DFT results

At the r²SCAN+rVV10 with HSE06 band edges level, perovskite LaRhO$_3$(001) on cubic BaSnO$_3$(110) shows a valence band offset of LaRhO$_3$ with respect to BaSnO$_3$ of 1.85 eV and a conduction band offset of LaRhO$_3$ with respect to BaSnO$_3$ of 1.41 eV.
At the r²SCAN+rVV10 with HSE06 band edges level, orthorhombic LaScO$_3$(100) on cubic Si(100), lattice match 3 shows a valence band offset of LaScO$_3$ with respect to Si of -3.52 eV and a conduction band offset of LaScO$_3$ with respect to Si of 1.20 eV. In the lab, the interface of Si with LaScO3 shows a valence band offset of 2.5 eV (Si's edge is the higher, film, internal photoemission). In the lab, the interface of Si with LaScO3 (amorphous) shows a conduction band offset of 2 eV (LaScO3's edge is the higher, film, internal photoemission and photoconductivity).
According to r²SCAN+rVV10 with HSE06 band edges, I-42d MgGeP2(101) on P63/mmc BN(0001) has a valence band offset of MgGeP$_2$ with respect to BN of 2.31 eV and a conduction band offset of MgGeP$_2$ with respect to BN of -1.12 eV.
According to r²SCAN+rVV10 with HSE06 band edges, tetragonal AlInP$_2$(100) [zincblende (110)] on cubic GaAs(110) has a valence band offset of AlInP$_2$ with respect to GaAs of -0.710 eV and a conduction band offset of AlInP$_2$ with respect to GaAs of 0.171 eV. When the interface of GaAs with In0.5Al0.5P is measured, the valence band offset is 0.62 eV (GaAs's edge is the higher) and the conduction band offset is 0.31 eV (In0.5Al0.5P's edge is the higher).